Calculated properties

1. corundum (Al2O3), complex formed by a C-on-Al substitution and an O vacancy, charge 0, spin 1/2, about C1 symmetry, nucleus: O with 1 C at 1.47 Å and 3 Al at 1.90 to 2.21 Å, 1.47 Å from the atom with the most spin: HSE06 (remark: this charge is never the stable one) Np↑ − Np↓ in the atom's PAW sphere 0.025 electrons
2. single gas-phase pair of neutral Be and Ba atoms, lowest electronic state found, relative to the separate atoms: scalar-relativistic CCSD(T) (remark: not checked against measurements) energy relative to the separated atoms at R = 1 Å 60.68 eV, energy relative to the separated atoms at R = 1.1 Å 42.41 eV, energy relative to the separated atoms at R = 1.2 Å 29.58 eV, energy relative to the separated atoms at R = 2.2 Å 1.767 eV, energy relative to the separated atoms at R = 2.4 Å 1.229 eV, energy relative to the separated atoms at R = 2.6 Å 0.787 eV